DFT results

* cubic Au3VTe4 [No. 215]: rev-vdW-DF2 E_form -0.12 eV/atom
* monoclinic SrCa2Zr3N6 [No. 12]: PET-OMat-S (machine-learned potential) E_form -1.51 eV/atom
* Ag3Cu2 [C2/m]: r2SCAN E_form 0.12 eV/atom
* Mn3B4 [Immm]: r2SCAN E_form -0.41 eV/atom; vs lab value: formation enthalpy -236.4 kJ/mol (orthorhombic, 298 K)
* tetragonal Mo2RuNi [No. 123]: RPA@r²SCAN E_form 0.01 eV/atom
* trigonal Sc2CdGa3 [No. 156]: PBEsol E_form -0.53 eV/atom
* Sc2CdSe4 [Fd-3m]: PET-MAD-S 1.6 (machine-learned potential) E_form -1.64 eV/atom
* tetragonal CuAg2Al [No. 139]: LDA E_form -0.09 eV/atom
* tetragonal MnCo2FeN [No. 123]: HSE06 (remark: doubtful: it includes the strain energy of another functional's geometry) E_form -0.16 eV/atom
* PI3 [P-1]: r²SCAN+D3(BJ) E_form -0.31 eV/atom; vs lab value: PI3 (P63): formation enthalpy -10.9 kcal/mol, or -0.118 eV/atom (298 K, relative to white phosphorus)
* monoclinic In2PbBi2 [No. 12]: r2SCAN (remark: doubtful) E_form 0.05 eV/atom
* SrPdH2 [R-3m]: RPA@r²SCAN E_form -0.51 eV/atom
* trigonal Pd4Te3Se5 [No. 156]: r2SCAN E_form -0.32 eV/atom
* tetragonal SrGa6 [No. 123]: BLYP (remark: doubtful: it includes the strain energy of another functional's geometry) E_form -0.23 eV/atom
* triclinic Ba2AlGa3O8 [No. 1]: PBEsol E_form -2.47 eV/atom
* tetragonal Ag3PO4 [No. 121]: RPA@r²SCAN E_form -1.18 eV/atom; vs lab value: Ag3PO4 (cubic, P-43n): formation enthalpy -990 kJ/mol (298 K)